Q: What does r2SCAN+D3(BJ) give for bcc K?
A: The electronic density of states near the Fermi level (within about 0.4 eV) is 0.712 states/eV per atom.

Q: What does r2SCAN+rVV10 give for A15 Nb3Pt (space group Pm-3n) (remark: doubtful)?
A: The electronic density of states near the Fermi level (within about 0.4 eV) is 0.994 states/eV per atom.

Task: estimate the r2SCAN result for neutral hydrogen in an interstitial position (H_i) in 1T'-MoTe2 (supercell of 24 atoms).
Answer: electronic density of states near the Fermi level (within about 0.4 eV) 0.324 states/eV per atom

Task: estimate the PBE+D3(BJ) result for Si2CGe (space group P3m1) (remark: doubtful).
Answer: electronic density of states near the Fermi level (within about 0.4 eV) 0.155 states/eV per atom

Q: What does LDA give for MoGeSi (space group I4mm)?
A: The electronic density of states near the Fermi level (within about 0.4 eV) is 0.198 states/eV per atom.

Q: What does PBE give for Mo3B2 (space group P4/mbm)?
A: The electronic density of states near the Fermi level (within about 0.4 eV) is 0.536 states/eV per atom.

Q: What does LAK give for a neutral silicon vacancy defect (VSi) (next to 3 Hf and 3 Ti) in HfNb2TiSi4 (space group R3m) (supercell of 32 atoms)?
A: The electronic density of states near the Fermi level (within about 0.4 eV) is 0.546 states/eV per atom.

Task: estimate the TPSS result for a selenium-on-phosphorus substitution (SeP) in Hg2PI (space group R3m) (25% Se substitution) (remark: doubtful).
Answer: electronic density of states near the Fermi level (within about 0.4 eV) 0.202 states/eV per atom

Q: What does r2SCAN give for B2 LaMg (space group Pm-3m)?
A: The electronic density of states near the Fermi level (within about 0.4 eV) is 0.996 states/eV per atom.

Q: What does PBE give for WIr3O8 (space group Immm)?
A: The electronic density of states near the Fermi level (within about 0.4 eV) is 0.449 states/eV per atom.

Task: estimate the LDA result for a neutral ruthenium-on-copper antisite (RuCu) (next to 2 Cu and 6 Ru) in Ru3Cu3Al2 (space group R-3m) (supercell of 32 atoms).
Answer: electronic density of states near the Fermi level (within about 0.4 eV) 0.708 states/eV per atom

Q: What does PBE+D3(BJ) give for a bromine-on-sulfur substitution (BrS) (site 3 of 3) in NbWS3Se (space group P3m1) (16.7% Br substitution)?
A: The electronic density of states near the Fermi level (within about 0.4 eV) is 0.524 states/eV per atom.

Task: estimate the rev-vdW-DF2 result for a scandium-on-titanium substitution (ScTi) in rock-salt TiC (1 out of 16).
Answer: electronic density of states near the Fermi level (within about 0.4 eV) 0.168 states/eV per atom

Task: estimate the PBEsol result for Hf substituting for W in W2Mo3N5 (space group P-6m2) (25% Hf).
Answer: electronic density of states near the Fermi level (within about 0.4 eV) 0.482 states/eV per atom

Q: What does PBE give for Pd substituting for Pt in PtAl2 (space group I4/mmm) (under +1% of biaxial strain in the (001) plane, 1 in 8)?
A: The electronic density of states near the Fermi level (within about 0.4 eV) is 0.403 states/eV per atom.

Q: What does LDA give for a nitrogen-on-oxygen substitution (NO) in O1-CoO2 (1 out of 18)?
A: The electronic density of states near the Fermi level (within about 0.4 eV) is 0.871 states/eV per atom, the spin polarization around the Fermi energy is -29.29 %, the total magnetization of the cell is 5.397 μB and the max. atomic spin moment ms is 0.582 μB.